Computed values

Q: What does r2SCAN+rVV10 give for Sc2ZrTe4 in C2/m (remark: metallic, and in good metals electrons carry most of the heat)?
A: The electronic contribution to the thermal conductivity (WF law, PBEsol, 300 K) is 12 W m⁻¹ K⁻¹, the K/μ is 1.66, the longitudinal sound velocity vL is 4.13 km/s, the transverse wave speed cT is 2.39 km/s, the Debye velocity is 2.65 km/s, the characteristic Debye temperature Θ is 259 K and the κ_min is 0.53 W m⁻¹ K⁻¹.

Q: What does r2SCAN+rVV10 give for Sr8P5Se in I-4?
A: The V/N is 28.1 Å³/atom.